r2SCAN run on Mg₄CuGa (I422), +1.5% biaxial strain in the (100) plane finished: c = 5.251 Å, calculated density = 3.348 g/cm³, average nearest-neighbor distance ⟨d_NN⟩ = 2.734 Å, shortest Cu nearest-neighbour distance = 2.625 Å, largest Cu–ligand distance in the first coordination shell = 2.801 Å, strain perpendicular to the (100) plane = -2.001 %
PBEsol run on TeO₂ (tellurium dioxide) (Fdd2), +1.5% shear strain between [100] and [010] (remark: doubtful: it relaxed to a cell whose proportions differ from the given one's by over 8%) finished: strain energy E_s = 1.092 meV per atom, shear stress component = 1.511 GPa
HSE06 run on Na4LiI5 (Immm) finished: calculated lowest direct bandgap = 4.695 eV
LDA run on SrRhZn (P4/nmm) (remark: doubtful: it includes the strain energy of another functional's geometry) finished: ΔH_f = -0.3 eV atom⁻¹